Simulation summary

Task: estimate the HSE06 + a hydrogenic model with r2SCAN's band mass result for the B interstitial in zinc-blende CdS [F-43m, no. 216] (remark: a lower state may be missing; this method missed its lab check).
Answer: donor level (0/1+) above E_v 2.08 eV and donor ionization energy (0/1+) 0.03 eV

Task: estimate the HSE06 result for the F_O defect in a-In-Ga-Zn-O with a cation ratio of In:Ga:Zn = 2:2:1 (Fermi level at the conduction-band minimum, relative to ½F2 and ½O2) (remark: a learned potential made the glass; not checked against measurements; some sites trap no further electrons; some of its traps are shallow in r2SCAN, and may ionise in a larger cell).
Answer: standard deviation of the site-dependent formation energy for the charge state q = -1 0.44 eV

Q: What does ωB97M-V//ωB97X-D3(BJ) give for gaseous AlCl(NMe2)2 (name: chlorobis(dimethylamido)aluminium)?
A: The Al-centred 3p character of the orbital holding the additional electron in the structurally relaxed anion is 42 %, the Al-centred 3s character of the orbital holding the additional electron in the structurally relaxed anion is 26 %, the N-centred 2p character of the orbital holding the additional electron in the structurally relaxed anion is 10 %, the Cl-centred 3p character of the orbital holding the additional electron in the structurally relaxed anion is 6 %, the share of the attached electron's orbital in the relaxed anion not accounted for by the isolated atoms' occupied shells is 8 % and the rms radius of the anion orbital holding the extra electron after geometry relaxation is 2.2 Å.

Q: What does LAK on r2SCAN geometries give for an O atom (bonded to 1 In, 1 Ga and 1 Zn; 3.59 Å from the defect) at interstitial H (charge -1; as H on metal; nearest metals In at 1.8 Å, Zn at 2.1 Å, In at 2.8 Å, Ga at 3.1 Å and Zn at 3.3 Å) in amorphous InGaZnO4 (cooled at 270 K/ps) (remark: such values missed their lab check; a learned potential made the glass; usually not the lowest form at this charge; includes a lasting rearrangement of the glass; the sign means little, as η is near 1)?
A: The ¹⁷O quadrupole coupling constant (C_Q) is -4.07 MHz.

Task: estimate the r2SCAN+rVV10//rev-vdW-DF2 result for loss of one H atom from adsorbed CH3CC to the surface, forming CH2CC* and H*, on Al-terminated RuAl(100) (remark: not checked against measurements).
Answer: ΔE of reaction with adsorbates at infinite separation 0.48 eV

Task: estimate the HSE06+D3(BJ)//r2SCAN+rVV10 result for a 6-atom Co cluster on the bare m-HfO2(-111) surface (most stable cluster geometry obtained, surface reaction not included) (remark: the same calculation in r2SCAN+rVV10 missed its lab check; rests on an intact structure that is metastable against reacting with the surface; the program warned about an electronic state; the flat form isn't level).
Answer: E_b = [n E_adatom/slab − E_cluster/slab − (n − 1) E_slab]/n 0.96 eV

Task: estimate the TASK result for an a-HfO2 overlayer on an a-InGaZn4O7 underlayer (interface #1) (remark: one small model of the interface; the same calculation in HSE06 missed its lab check).
Answer: VBM of a-InGaZn4O7 referenced to the VBM of a-HfO2 -0.11 eV and conduction band edge offset between amorphous InGaZn4O7 and amorphous HfO2 (positive when the InGaZn4O7 edge is lower) 3.18 eV

Task: estimate the r2SCAN+rVV10 result for a 6-atom Cu cluster on graphene (unreacted with the surface) (remark: this method missed its lab check; the flat form may be barely stable, or a saddle; the flat form isn't level).
Answer: energy of the heaped or upright form less the flat-lying form -0.19 eV